First-principles data

crystal, symmetry, case, method, result
TiO2, Fd-3m, +1.5% equibiaxial strain in (001), LDA, energy relative to the unstrained structure 2.008 meV per atom; direction-averaged in-plane stress σ_ip (positive for tension) 0.943 GPa
Pb6S3SeTe2, C2/m, -1% biaxial strain in the (100) plane, PBE, energy relative to the unstrained structure 1.720 meV per atom; direction-averaged in-plane stress σ_ip (positive for tension) -0.927 GPa
TaNb3As2P2, Cm, -2.4% [010] uniaxial strain, PET-OMat-S (machine-learned potential), energy relative to the unstrained structure 6.269 meV per atom; σ_uniaxial (tensile > 0) -4.985 GPa
Sc4AlN5, Immm, "+4.5% biaxial strain in the (001) plane, other dimensions held", MACE-MPA-0 (machine-learned potential), energy relative to the unstrained structure 64.59 meV per atom; direction-averaged in-plane stress σ_ip (positive for tension) 19.25 GPa
Co2GeSi, P21, +3.6% shear strain between [010] and [100], PBE, energy relative to the unstrained structure 4.826 meV per atom; tangential stress 3.662 GPa
Co3Pd, P-3m1, +1.5% [0001] uniaxial strain, PET-OMat-S (machine-learned potential), energy relative to the unstrained structure 2.157 meV per atom; σ_uniaxial (tensile > 0) 3.736 GPa
romarchite (SnO), -, +2.4% [001] uniaxial strain, PBE+D3(BJ), energy relative to the unstrained structure 0.757 meV per atom; σ_uniaxial (tensile > 0) 0.836 GPa
WMoS2Te2, P-6m2, +3% biaxial strain in the (0001) plane, PBE+D3(BJ), energy relative to the unstrained structure 22.35 meV per atom; direction-averaged in-plane stress σ_ip (positive for tension) 5.635 GPa
Ga2AlP2As, P3m1, -2% [1-100] uniaxial strain, PBE, energy relative to the unstrained structure 3.383 meV per atom; σ_uniaxial (tensile > 0) -2.394 GPa
Ba2H3NO6, P-62m, "[0001] axis strained by +2%, remaining dimensions unchanged", PET-MAD-S 1.6 (machine-learned potential), energy relative to the unstrained structure 1.497 meV per atom; σ_uniaxial (tensile > 0) 1.796 GPa
Ba2TiRuO6, P4/mmm, -1.5% equibiaxial strain in (001), PET-OMat-S (machine-learned potential), energy relative to the unstrained structure 5.778 meV per atom; direction-averaged in-plane stress σ_ip (positive for tension) -4.869 GPa
TiMoSe4, P-6m2, +0.75% shear strain between [0001] and [11-20], PBE+D3(BJ), energy relative to the unstrained structure 0.046 meV per atom; tangential stress 0.101 GPa